tetragonal Li₃NdOSe₂ (space group P4/nmm, tetragonal); r²SCAN+rVV10; mass density: 4.55 g cm⁻³
hexagonal ZrGe₂ (zirconium germanide) (space group P6₂22, hexagonal); r2SCAN; computed E_gap: 0.00 eV; vs experiment: ZrGe2 (oC12 (ZrSi2), Cmcm): band gap = 0 eV (a metal, no gap)
Mn2GaO6 (space group P42/mnm), neutral O vacancy; r2SCAN; vacancy-induced change in total magnetic moment: 0.77 μ_B
CuGaGeTe4 (space group I-4); r²SCAN+rVV10; magnetic moment: 0.00 μB per atom
rhombohedral AuInS₂ (gold indium sulfide) (space group R3̄m, rhombohedral); r2SCAN; ΔE_f: -0.53 eV/atom
HfTaBC (space group Cmcm), (010) surface; r2SCAN; surface energy σ: 2.07 J/m²
Al2Se3 (space group Imm2), (130) surface; r2SCAN; IP: 6.47 eV
rhombohedral Tl₂ScSbSe₄(011̄2) slab (space group R3̄m, rhombohedral); r²SCAN+rVV10; surface energy σ: 0.45 J/m²
ScNbCo2Si2 (space group Pmn21); r2SCAN; rigidity modulus: 99 GPa; Young's modulus E: 250 GPa
YSc2O4 (space group Cmcm), (130) surface; r2SCAN; surface energy σ: 1.18 J/m²
SnSe2 (space group Pnma); r2SCAN; ΔE_f: -0.40 eV/atom; vs experiment: SnSe2 (P-3m1): formation enthalpy = -124.7 kJ/mol (298 K)
orthorhombic CaNiAs₂ (calcium nickel arsenide) (space group Cmcm, orthorhombic); r2SCAN; rigidity modulus: 31 GPa; Young's modulus E: 83 GPa
hexagonal SnGeTeS(101̄0) slab (space group P6₃mc, hexagonal); r2SCAN; surface energy σ: 0.25 J/m²
Ba4La2Cu4Ta2O17 (space group P4/mmm); r2SCAN; magnetic moment: 0.00 μB per atom
Zn5Ga16Sn3SbAs23 (space group P1); r2SCAN; Young's modulus E: 92 GPa
CsRbIn2Sb2Te2 (space group P-1); r²SCAN+rVV10; computed E_gap: 0.84 eV
Au2HfAl (space group Fm-3m), (211) surface; PBEsol; workfunction: 4.23 eV
Mn2Pt5Cd3 (space group P4/mmm), elements: metals; r2SCAN; formation energy of the most stable exchange antisite pair: 0.56 eV
CsGa3Th3Te3 (space group P-31m); r²SCAN+rVV10; magnetic moment: 0.00 μB per atom
orthorhombic Ra₂Ba₂O(O₂)₃ (space group Cmmm, orthorhombic); G₀W₀@r²SCAN; one-shot GW band gap: 4.30 eV
orthorhombic ZnInAl₄As₅Te (space group Pmn2₁, orthorhombic); r2SCAN; mass density: 4.45 g cm⁻³; decomposition energy (negative if stable): 17 meV/atom; cohesion energy: 3.46 eV/atom
HfNiB (space group Pnma); r2SCAN; mass density: 11.57 g cm⁻³; decomposition energy (negative if stable): 151 meV/atom; cohesion energy: 6.37 eV/atom; density of states at the Fermi energy: 0.82 per eV per atom
orthorhombic Cs₃LiCuCl₅ (cesium lithium copper chloride) (space group Pnma, orthorhombic); r²SCAN+rVV10; bulk modulus B_0: 16 GPa
triclinic Zn₃BeAlAsS₄ (space group P1, triclinic); r²SCAN with spin-orbit coupling; overall uniaxial spin fraction at the valence band maximum in r²SCAN: 90 %; spin splitting at the bottom of the conduction band with the r2SCAN meta-GGA: 0.000 meV; r²SCAN linear spin-splitting constant α_CBM: 0.03 eV Å; Rashba character of the spin texture around the conduction band minimum in r²SCAN: 0.00 %; r2SCAN VBM valley splitting: 0.000 meV
rhombohedral La₂CoSi (lanthanum cobalt silicide) (space group R3m, rhombohedral); r²SCAN+rVV10; ΔE_f: -0.41 eV/atom
monoclinic RuPSe (space group P2₁/c, monoclinic), Hᵢ; the study of a defect (r²SCAN, against HSE06's band edges); mid-gap defect formation energy in the most favourable chemical-potential limit: 1.62 eV
trigonal NaMgAlB₂₆C₆N₂₀ (space group P3, trigonal); r2SCAN; ΔE_f: -0.98 eV/atom
cubic Ba₂NdFeO₆ (barium neodymium iron oxide) (space group Fm3̄m, cubic); r²SCAN+U (remark: 4f levels left out); computed min. direct gap: 0.98 eV
orthorhombic W-Pt compound WPt₂ (space group Cmcm, orthorhombic); r2SCAN; volume: 15.2 Å^3/atom
cubic ZrCuSb (zirconium copper antimonide) (space group F4̄3m, cubic); r2SCAN; mass density: 7.60 g cm⁻³; decomposition energy (negative if stable): 340 meV/atom; cohesion energy: 4.25 eV/atom; density of states at the Fermi energy: 0.67 per eV per atom
orthorhombic CuAlTe₂ (copper aluminum telluride) (space group Pmc2₁, orthorhombic); HSE06; computed min. direct gap: 1.71 eV; vs experiment: CuAlTe2 (I-42d): band gap = 2.06 eV
trigonal Ca₂CdS₃ (calcium cadmium sulfide) (space group P3̄m1, trigonal); G0W0 with spin-orbit coupling; computed E_gap: 4.23 eV